DFT results

crystal & case & functional & remark & q$_{Bader}$ of the reacting W atom at the transition state [e] & q$_{Bader}$ of the reacting Hf atom at the transition state [e] & q$_{Bader}$ of the reacting Cl atom at the transition state [e] \\
\hline
clean W(110) & reaction HfCl4 → HfCl3* + Cl* at a full inhibitor layer of hexafluoroacetylacetone (enol) (bound by Hhfac → C5HO2F6* + ½ H2; 2.0 per nm²), 1.48 nm² cell & r2SCAN+rVV10 & an unconfirmed saddle & 0.36 & 2.17 & -0.58 \\